With r2SCAN+rVV10, we obtain for an antiparallel bilayer of MgCl2 on H-MoTe2 with its upper layer shifted 5/12 of the cell's long diagonal from AbA AcB stacking (sites lettered from the bottom, anions in capitals, strained to a common lattice, AbA BaC is at 1/3) (remark: not checked against measurements) a ΔE$_{tot}$ w.r.t. AbA BaC stacking of 6.46 meV per unit cell, an interlayer distance between facing atomic planes of 3.514 angstrom and a dipole potential step (upper vacuum relative to lower vacuum) of 145.9 mV.
With HSE06-D3(BJ) on r2SCAN+rVV10 geometries, we obtain for an antiparallel bilayer of CdI2-type ZnCl2 on H-MoTe2 in AbA CbA stacking (anion positions in capital letters, lowest plane first, strained to remove the lattice mismatch) (remark: not checked against measurements; sensitive to the layer spacing, which this method didn't relax) a ΔE$_{tot}$ w.r.t. AbA BaC stacking of 8.22 meV per unit cell.